When the reaction [C2H2O2]H* + RuO4 → [C2H2O2]ORuO2(OH)* at a full inhibitor layer of acetic acid (bound by AcOH + OH* → C2H3O2* + H2O; 0.7 per nm²) on methylated a-SiO2 representing SiOCH, with surface densities of 2.8 nm⁻² for Si-CH3 and 1.4 nm⁻² for OH (cell footprint 1.45 nm²) is calculated with r2SCAN+rVV10 (remark: one patch of a glass that a learned potential made; the slab may have a lower form), the reacting H-O distance at the transition state is 1.09 Å, the reacting C-O distance at the transition state is 2.32 Å and the reacting C-H distance at the transition state is 1.54 Å.
When the reaction O-H* + Hf(OtBu)4 → O-Hf(OtBu)3* + tBuOH (Hf(OtBu)4 = tetrakis(tert-butoxo)hafnium) at a full inhibitor layer of bis(dimethylamino)dimethylsilane (bound by SiMe2(NMe2)2 + H* → SiC4H12N* + C2H7N; 1.7 per nm²) on a-HfO2 with a surface OH coverage of 6.7 per nm² (cell footprint 1.19 nm²) is calculated with r2SCAN+rVV10 (remark: a surface atom is drawn up, over an unknown barrier; an unconfirmed saddle; one patch of a glass that a learned potential made), the shorter of the two reacting H-O distances at the TS is 0.96 Å, the longer forming-or-breaking H-O distance at the TS is 1.96 Å, the shorter of the two reacting Hf-O distances at the TS is 1.97 Å and the longer forming-or-breaking Hf-O distance at the TS is 3.09 Å.
We ran r2SCAN+rVV10 on the reaction Ru(EtCp)2 → C14H17Ru* + H* (by C-H scission, and then H2O leaves to the gas; Ru(EtCp)2 = bis(ethylcyclopentadienyl)ruthenium) at a full inhibitor layer of aniline (bound by aniline + OH* → C6H6N* + H2O; 3.6 per nm²), less one molecule per cell, on OH-covered wurtzite CoO(0001) (5.7 bridging OH/nm²) as a model for the native oxide on Co (cell footprint 1.40 nm²) (remark: an unconfirmed saddle; the reference layer relaxed to a lower form) and found that its reacting H-O distance at the transition state is 1.21 Å, its reacting C-Co distance at the transition state is 2.17 Å and its reacting C-H distance at the transition state is 1.45 Å.